Au5SiSn in P4/mmm, tetragonal
functional: DFT-r2SCAN
nearest neighbours (Au–Si): 2.58 Å
nearest neighbours (Au–Au): 2.85 Å
nearest neighbours (Au–Sn): 2.99 Å

Al9Cu3Y2 in C2/c, monoclinic
functional: DFT-r2SCAN
nearest neighbours (Cu–Al): 2.53 Å
nearest neighbours (Y–Al): 3.04 Å

AuGaMg2Se4 in I-42m, tetragonal
functional: r2SCAN+rVV10
nearest neighbours (Ga–Se): 2.41 Å
nearest neighbours (Mg–Se): 2.56 Å
nearest neighbours (Au–Se): 2.63 Å

AuIn4IrSr2 in Amm2, orthorhombic
functional: DFT-r2SCAN
nearest neighbours (Ir–In): 2.76 Å
nearest neighbours (Au–In): 2.85 Å
nearest neighbours (Sr–Ir): 3.10 Å
nearest neighbours (Sr–Au): 3.16 Å